Computed values

| Compound | Space group | Case | Theory | Result |
|---|---|---|---|---|
| monoclinic Cd4Mg4Se3Te5 | Pm | - | DFT (PBEsol) | electron effective mass 0.13 m₀ |
| tetragonal Ba2ZrRuO6 | P4/mmm | - | DFT (PBEsol) | D(E) averaged from about 0.4 eV below to about 0.4 eV above EF 0.380 states/eV per atom; spin polarisation near the Fermi level -1.89 %; highest spin moment of any atom 0.607 Bohr magnetons |
| NbVO5 | Cm | (010) surface, 3.7 Å film | DFT (PBE) | calculated lowest direct bandgap 2.308 eV |
| rhombohedral Pb2TeS | R-3m | (11-20) slab, slab thickness = 8.9 Å | WC | E_vac − E_VBM 4.8 eV |